Computed values

| formula | symmetry | system | theory | result |
|---|---|---|---|---|
| Co2PtNi3 | #156 | - | PBEsol+DMFT | largest lasting moment of a d shell in the paramagnet 1.253 μB; largest instantaneous moment of a d shell 1.767 μB; mass enhancement of the quasiparticles 2.863 |
| Hf2FePb | Cmcm | - | PBEsol+DMFT | largest lasting moment of a d shell in the paramagnet 0.643 μB; largest instantaneous moment of a d shell 1.825 μB; mass enhancement of the quasiparticles 1.661 |
| Fe2S3 | #163 | - | PBEsol+DMFT | largest lasting moment of a d shell in the paramagnet 0.649 μB; largest instantaneous moment of a d shell 1.741 μB; mass enhancement of the quasiparticles 1.678 |
| WIrCo2 | Cmcm | +1.6% biaxial strain in the (010) plane | PBEsol+DMFT | largest lasting moment of a d shell in the paramagnet 0.275 μB; largest instantaneous moment of a d shell 1.477 μB; mass enhancement of the quasiparticles 1.469 |
| Pd2Si | #225 | - | PBEsol+DMFT | largest lasting moment of a d shell in the paramagnet 0.020 μB; largest instantaneous moment of a d shell 0.756 μB; mass enhancement of the quasiparticles 1.022 |
| CrGeO4 | #113 | using the MoGeO4 cell parameters | PBEsol+DMFT | largest lasting moment of a d shell in the paramagnet 2.064 μB; largest instantaneous moment of a d shell 2.421 μB |
| Ta3CrAl2C2 | #156 | biaxially strained by +3% in the (0001) plane | PBEsol+DMFT | largest lasting moment of a d shell in the paramagnet 0.442 μB; largest instantaneous moment of a d shell 2.023 μB; mass enhancement of the quasiparticles 1.203 |
| Co5AlCu | #107 | - | PBEsol+DMFT | largest lasting moment of a d shell in the paramagnet 0.941 μB; largest instantaneous moment of a d shell 1.647 μB; mass enhancement of the quasiparticles 2.309 |
| Mg4CuSe5 | #71 | - | PBEsol+DMFT | largest lasting moment of a d shell in the paramagnet 0.013 μB; largest instantaneous moment of a d shell 0.269 μB; mass enhancement of the quasiparticles 1.001 |
| V3S4Se2 | #156 | - | PBEsol+DMFT | largest lasting moment of a d shell in the paramagnet 0.589 μB; largest instantaneous moment of a d shell 1.877 μB; mass enhancement of the quasiparticles 1.649 |
| Co2IrNi3Ga2 | #115 | biaxially strained by +1.5% in the (001) plane | PBEsol+DMFT | largest lasting moment of a d shell in the paramagnet 1.325 μB; largest instantaneous moment of a d shell 1.757 μB; mass enhancement of the quasiparticles 2.990 |
| Cu2MoSe4 | #42 | - | PBEsol+DMFT | largest lasting moment of a d shell in the paramagnet 0.000 μB; largest instantaneous moment of a d shell 1.754 μB |
| Ca2FeRu3Si2P2 | #5 | - | PBEsol+DMFT | largest lasting moment of a d shell in the paramagnet 0.344 μB; largest instantaneous moment of a d shell 1.705 μB; mass enhancement of the quasiparticles 1.215 |
| K2MnGeF6 | #148 | biaxially strained by -2% in the (0001) plane | PBEsol+DMFT | largest lasting moment of a d shell in the paramagnet 4.904 μB; largest instantaneous moment of a d shell 4.914 μB |
| CrTi2HfC2N2 | Cm | Cm order with 54% unlike pairs | PBEsol+DMFT | largest lasting moment of a d shell in the paramagnet 2.067 μB; largest instantaneous moment of a d shell 2.618 μB |
| C12H12Br2Cl2CuN2 | P-1 | - | PBEsol+DMFT | largest lasting moment of a d shell in the paramagnet 0.207 μB; largest instantaneous moment of a d shell 0.493 μB |